Calculated properties

compound, system, functional, remark, activation barrier from reactants adsorbed at infinite separation [eV]
reaction of Rh(acac)2* with O* to form Rh(CH3C(O)CHC(CH2)O)(acac)* and OH* on the Rh(111) surface, acac: acetylacetonate, r2SCAN+rVV10//rev-vdW-DF2, the same calculation in rev-vdW-DF2 missed its lab check; the slab's lower magnetic state isn't used, 1.01
reaction Ir(MeCp)(chd)* + O* → Ir(cyclo[C(CH2)CHCHCHCH])(chd)* + OH* on Ir(111), "chd: 1,3-cyclohexadiene", optB88-vdW//rev-vdW-DF2, the same calculation in rev-vdW-DF2 missed its lab check, 1.07
reaction PhMe* + O* → cyclo[C(CH2)CHCHCHCHCH]* + OH* on Mo(110), -, optB88-vdW//rev-vdW-DF2, the same calculation in rev-vdW-DF2 missed its lab check, 1.25
RuH* + H* → Ru* + H2* on Ru(0001), -, RPBE//rev-vdW-DF2, -, 0.60
Al(CH3CH(CH2)CH3)2* + TiBr4* → Al(CH3CH(CH2)CH3)2Br* + TiBr3* on the Al-terminated Al3Ti(110) surface, -, rev-vdW-DF2, "this method missed its lab check; the program warned about an electronic state; close to its periodic image, so may depend on the cell's size; further bonds break past the saddle", 0.51
surface reaction NH3* + Cl* → NH2* + HCl* on the Al-terminated Al3Ta(110) surface, -, RPBE//rev-vdW-DF2, a lower minimum lies just before the saddle, 1.38
the reaction TiCpCl3* + Al(CH3)3* → Al(CH3)3Cl* + TiCpCl2* on Al-terminated γ-TiAl(110), -, r2SCAN+rVV10//rev-vdW-DF2, "the same calculation in rev-vdW-DF2 missed its lab check; the energy of spin polarization is rev-vdW-DF2's; only an estimate, as no saddle converged; the slab's lower magnetic state isn't used", 0.31